Calculated properties

formula & symmetry & system & method & remark & result & experiment \\
\hline
dissociative electron ionisation of isolated W(CO)$_2$(NH$_3$) (products: W(CO)$_2$, NH$_3$⁺, 2 e⁻) & - & - & CCSD(T)//ωB97X-D3(BJ) & not checked against measurements & thermochemical threshold at 0 K 11.63 eV & - \\
MgNi$_6$Ge$_6$ & P6/mmm, #191 & r2SCAN structure & r2SCAN + Boltzmann transport with a constant relaxation time & this method missed its lab check on Hall coefficients for a constant mean free path; so anisotropic that a polycrystal's value can lie far from the mean & weak-field ordinary Hall coefficient at 295 K with the magnetic field along the a axis -2.42 ×10⁻¹⁰ m³/C; normal Hall coefficient at 295 K in a weak magnetic field parallel to c (negative for n-type conduction) -4.43 ×10⁻¹⁰ m³/C; directional mean of the ordinary Hall coefficient for ω$_{cτ}$ ≪ 1 at 295 K (R$_H$ < 0 for electrons) -3.09 ×10⁻¹⁰ m³/C & - \\
L12 Cu$_3$Au & - & - & r2SCAN & not checked against measurements & e-ph coupling constant 0.154; transport electron-phonon coupling constant λ$_{tr}$ 0.160; logarithmic average phonon frequency ω$_{log}$ 13.7 meV & electron–phonon coupling constant 0.13 (ordered, 4.2 K, ordered (annealed) alloy, point-contact lambda derived from spectra, point-contact spectroscopy) \\
amorphous mixed oxide of indium, gallium and zinc in the atomic proportions 3:1:1 & - & In atom (bonded to 6 O; to 5 O without the defect; 2.79 Å from the defect) at interstitial H (charge +1; as a hydroxyl; nearest metals In at 2.5 Å, Zn at 2.6 Å, In at 2.8 Å, In at 2.8 Å and Zn at 2.8 Å) & r2SCAN & not checked against measurements; a learned potential made the glass; includes a lasting rearrangement of the glass; without the cell's charged background, about 0.2 eV higher per unit of positive charge; with the core hole its sign may differ & initial-state ΔBE(In 1s) vs. the In mean in the defect-free film -0.09 eV; In 1s binding energy shift in the initial-state approximation, relative to the same atom without the defect 0.08 eV & - \\